DFT results

Q: What does optB88-vdW//r²SCAN+rVV10 give for the reaction Ru(tmm)(CO)3 → Ru(tmm)(CO)2* + CO* (Ru(tmm)(CO)3 = tricarbonyl(trimethylenemethane)ruthenium) on clean Ru(0001) surface (simulation cell cross-section 1.01 nm²) (remark: not checked against measurements)?
A: The reaction energy to the adsorbed products relative to the separated reactants (annealed surface) is -3.51 eV.